Calculated properties

## Si(100)-(2×1):Cl with one Cl per dimer atom, reaction aniline → NHPh* + H* (by N-H scission, opening one of the surface's Si-Si bonds), supercell area of 1.18 nm²
r²SCAN+rVV10 results
d$_{TS}$(H–Si) of the bond formed in the reaction: 1.76 Å
d$_{TS}$(N–Si) of the bond formed in the reaction: 1.83 Å
d$_{TS}$(N–H) of the bond cleaved in the reaction: 1.27 Å
transition-state distance of the cleaved Si-Si bond: 3.45 Å
lower bound on the imaginary frequency of the transition state: 1077 cm^-1

## the gas-phase insertion NbI5 + SiH2 → Nb(SiH2I)I4
collision theory for hard spheres 5 Å across results
remark: not checked against measurements; no saddle was found, and the real rate may be far lower; may be far slower at low pressure
log10 of an upper limit on the rate constant (cm³ molecule⁻¹ s⁻¹) at 100 °C in the high-pressure limit: -9.4
log10 of an upper limit on the rate constant (cm³ molecule⁻¹ s⁻¹) at 200 °C in the high-pressure limit: -9.3
log10 of an upper limit on the rate constant (cm³ molecule⁻¹ s⁻¹) at 300 °C in the high-pressure limit: -9.3
log10 of an upper limit on the rate constant (cm³ molecule⁻¹ s⁻¹) at 400 °C in the high-pressure limit: -9.3

## amorphous TiO$_2$ with 4.1 OH/nm², reaction O-H* + TiCl4 → O-TiCl3* + HCl at a full inhibitor layer of aniline (bound by aniline + OH* → C6H6N* + H2O; 2.7 per nm²), 1.46 nm² slab cell, gas phase at 10 Pa
transition-state theory on optB88-vdW//r²SCAN+rVV10 results
remark: not checked against measurements; one patch of a glass that a learned potential made; with estimated vibrations
Arrhenius activation energy E$_a$ with the adsorbed state as initial state, T = 250 °C: 0.71 eV
log10 of the rate constant from the adsorbed state in s⁻¹ at 250 °C: 6.2
Arrhenius-form activation energy for release of the gaseous product from the surface at 250 °C: 0.29 eV
log10 of the first-order rate constant for desorption of the gaseous product in s⁻¹ at 250 °C: 12.4
log10 of the reaction probability per impingement at T = 250 °C: 0.0

## short-circuited RhAl(110)/Hf$_{0.5}$Zr$_{0.5}$O$_2$(001)/RhAl(110) capacitor with a ferroelectric Pca2_1 film, 8 cation planes thick, ordered alloy, CsCl-type RhAl strained to fit the film, abrupt single-domain model, polarization counted from cubic fluorite, polarized from bottom to top, with one O moved from the film's outermost layer into the electrode at the bottom interface, one per 79 Å², neutral cell
r²SCAN+rVV10 results
remark: not checked against measurements; an electrode reconstructed
defect-induced Bader electron gain of the bottom electrode's own atoms: -0.39
electrons transferred from defect to top-electrode atoms (Bader): -0.14
Bader charge of the moved O: -1.57 e
depth of the moved O past the electrode's first metal plane: 1.11 Å

## oxygen vacancy near the a-HfO$_2$/a-In$_2$O$_3$ interface, 5.4 Å into the amorphous HfO2 from interface 1, total charge 0, reaction: the O vacancy + H2 → 2 H on its cations
RPBE results
remark: one path at one site in one model; may include a change elsewhere in the stack; not checked against measurements
final-state energy on the reaction path, measured from the unreacted neutral site and isolated H$_2$: -0.45 eV

## t-phase Hf$_{0.5}$Zr$_{0.5}$O$_2$ (space group P42/nmc), in-plane lattice fixed to the polar phase's (111) plane at -3% biaxial strain, most stable orientation of this phase, one Hf$_{16}$Zr$_{16}$O$_{64}$ special quasirandom structure
r²SCAN+rVV10 results
remark: the tetragonal cell is distorted, and is tetragonal only on average
ρ: 7.968 g cm⁻³
effective phonon frequency of the polar modes: 306 cm^-1

## surface reaction HCOOH_ads → HCOO_ads + H_ads on Mo(110) with 6.2 × 10¹⁴ cm⁻² of preadsorbed O, A = 1.12 nm²
harmonic transition-state theory on optB88-vdW//rev-vdW-DF2 results
remark: the same calculation in rev-vdW-DF2 missed its lab check on clean surfaces' barriers; the barrier may be too high, as the path starts above the reactants' lowest state; any barrier to entering the layer is left out
log10 of the probability of reaction per impinging gas molecule at 300 °C, provided the layer does not block it: 0.0

## atomic Cl adsorbed on fluorinated α-Al2O3(0001), with 5.1 terminal F and 5.1 bridging F per nm², coverage of 0.73 nm⁻²
r²SCAN+rVV10 results
substrate deformation energy E$_{def}$,sub: 0.35 eV
adsorbate-surface interaction energy relative to the deformed fragments: -0.94 eV
non-local van der Waals contribution to the adsorption energy: -0.15 eV
ΔZPVE upon adsorption: 0.02 eV
top harmonic vibrational wavenumber of the adsorbate: 165 cm^-1

## gas-phase dissociative ionization e⁻ + Ir(C5Me5)(CO) → Ir(CO) + C5Me5⁺ + 2 e⁻
r²SCAN-D4//ωB97X-D3(BJ) results
remark: not checked against measurements; a ground state's spin is unsure
thermochemical reaction threshold ΔE(0 K): 9.93 eV

## gas-phase reaction La(OiPr)3 → La(OH)(OiPr)2 + propene
r²SCAN-D4//PBE0-D3(BJ) results
remark: not checked against measurements
heat of reaction at 298 K (ΔH, negative if exothermic): 70.6 kJ mol⁻¹

## wurtzite Al$_{0.75}$Sc$_{0.25}$N doped with Mg on 12.5% of cation sites and charge-compensated by vacancies on 4.17% of the N sites, fully relaxed, one Al$_{30}$Sc$_{12}$Mg$_6$N$_{46}$ SQS, uniform switching through the layered hexagonal (P6_3/mmc) structure
DFT-PBEsol results
½ΔP on switching, c-axis component: 96.4 μC/cm²

## one F atom replacing one O atom in amorphous In-Zn oxide (In:Zn atomic ratio 5:1), O site originally coordinated by three In at 2.10, 2.11 and 2.15 Å, Fermi level at the CBM, relative to ½F$_2$ and ½O$_2$
HISS results
remark: a learned potential made the glass; not checked against measurements; one site in one model; may include the glass's own relaxation
charged-state formation energy (q = +1): -1.29 eV

## [La(HO$_2$)(H$_2$O)$_7$]2+ (solvent: water), capped square antiprismatic, singlet, ligand bound by 1 O and 1 OH, protonated at coordinated O; ligand, in any protonation state: peroxide
ωB97M-V/SMD//B3LYP-D4 with 12 explicit outer waters results
net IAO charge on the outer-sphere waters: 0.35 e

## indium phosphide (F$\bar{4}$3m, #216), 30° Shockley partials, Burgers vector 1/6⟨112⟩, line along ⟨110⟩, glide plane (111), core structure: glide set, unreconstructed, dipole array with cores 20 Å apart
DFT-r2SCAN results
remark: not checked against measurements
lowest Voronoi volume change per atom with respect to the bulk, P core: -4.1 %
max. ΔV/V$_{bulk}$ of the atomic Voronoi cells at the P core: 3.5 %

## amorphous InGaZnO$_4$, O atom (neighbours In at 2.08 Å (which has 5 O), In at 2.12 Å (4 O), In at 2.38 Å (4 O); H at 2.25 Å; 2.16 Å from the defect) at an O vacancy holding one H (charge -1; as H on metal; the missing O was bonded to 3 In and 1 Ga; nearest metals In at 1.6 Å, In at 1.8 Å, In at 2.2 Å, Zn at 3.5 Å and Ga at 3.6 Å)
DFT-r2SCAN results
remark: not checked against measurements; a learned potential made the glass; metals trap two of the electrons, and in HSE06 such forms are almost never as stable as charge +1; without the cell's charged background, about 0.2 eV higher per unit of positive charge; with the core hole its sign may differ
initial-state O 1s core-level binding energy shift relative to the O average in the defect-free film: -0.62 eV
initial-state O 1s core-level shift (CLS) from the same atom's binding energy in the pristine structure: -0.59 eV

## amorphous Ta$_2$O$_5$ with 4.7 OH/nm², reaction O-H* + HfCl4 → O-HfCl3* + HCl at a full inhibitor layer of acetic acid (bound by AcOH + OH* → C2H3O2* + H2O; 3.9 per nm²), less one molecule per cell,, supercell area of 1.27 nm²
rev-vdW-DF2//r²SCAN+rVV10 results
remark: not checked against measurements; one patch of a glass that a learned potential made; other bonds change too; the slab has a lower form
energy change of reaction from isolated reactants to adsorbed products: -1.55 eV
ΔE$_{rxn}$ (separated reactants → separated products): -1.18 eV